Simulation summary

crystal; space group; theory; result
Mg2SbN; P6_3/mmc; r2SCAN+rVV10; E_f -0.70 eV atom⁻¹
Nb3Te2; I4/mmm; r2SCAN, from the Fermi surface; average Drude plasma frequency 4.07 eV